DFT results

[r²SCANh] Y4Bi4PdSn7O28 (P1): calculated band gap = 2.82 eV
[DFT-PBEsol] Sc3CO2 (C2/m): V/N = 11.3 A^3/atom
[r²SCAN+rVV10] HfGaSb (P4/nmm): calculated band gap = 0.00 eV
[DFT (r2SCAN)] CuPt14TcO16 (P-1): crystal density = 12.75 g/cm³, decomposition energy (negative if stable) = 158 meV/atom, crystal binding energy relative to isolated atoms = 4.66 eV/atom
[r²SCAN+D4] Lu8Hf3Se18 (C2/m): heat of formation = -1.90 eV/atom
[r²SCAN+rVV10] Hf3Sn5O16 (C2): crystal density = 8.03 g/cm³, decomposition energy (negative if stable) = 31 meV/atom, crystal binding energy relative to isolated atoms = 6.10 eV/atom
[r²SCAN+rVV10] Sc7PbB12Bi (P3m1) (remark: the magnetic order is undecided): net spin moment = 0.02 μ_B/atom
[r²SCAN+rVV10] LiDyO2 (R-3m): average electron effective mass = 0.81 m₀
[BEEF-vdW] AuZnAl (F-43m), compare: mixture: BEEF-vdW formation energy = -0.206 eV/atom, formation energy uncertainty from the BEEF-vdW ensemble = 0.173 eV/atom, ensemble error estimate for the energy with respect to the mixture of competing phases = 47 meV/atom, share of ensemble functionals that energetically favor it over the mixture of competing phases = 22 %
[DFT (r2SCAN)] BiRu2O6 (P-31m): crystal density = 7.31 g/cm³, decomposition energy (negative if stable) = 28 meV/atom, crystal binding energy relative to isolated atoms = 4.71 eV/atom
[r²SCAN+U] Ba7SrCo4Sb4O24 (Amm2): crystal density = 6.55 g/cm³
[DFT (r2SCAN)] Dy6Co2Ga (Immm): K0 = 56 GPa
[r²SCAN+U] CoVO4 (Cmcm), element: O: surface V_O formation energy = 0.34 eV
[r²SCAN+U] Ag11V4O16 (P1), neutral O vacancy (Vac_O), μ_O at the O-rich limit: formation enthalpy = 2.75 eV
[r²SCAN+rVV10] Sr3AsCl3 (Pm-3m): shear modulus G = 24 GPa, modulus of elasticity in tension = 58 GPa
[DFT (r2SCAN)] Zr3Cd2B4 (P-3m1): heat of formation = -0.74 eV/atom
[DFT (r2SCAN)] Zr6Cu3Bi2Sb7 (P-4m2): heat of formation = -0.47 eV/atom
[DFT (r2SCAN)] CaLaMgSbO6 (Pc): net spin moment = 0.00 μ_B/atom
[DFT (r2SCAN)] TaO(AsO4) (Pnma): heat of formation = -2.22 eV/atom
[DFT-PBEsol] LaMo6Se6S2 (R-3): net spin moment = 0.00 μ_B/atom
[r²SCAN+U] Gd7Cu16MgO32 (P1): K0 = 163 GPa
[DFT (r2SCAN)] CuAgAu2 (P4/mmm), (101) surface: specific surface energy = 1.12 J m-2
[hybrid DFT (HSE06)] Lu3AsSe3 (I4132): calculated band gap = 1.06 eV
[DFT (r2SCAN)] Ca5Ge2Po2 (Cmce): net spin moment = 0.00 μ_B/atom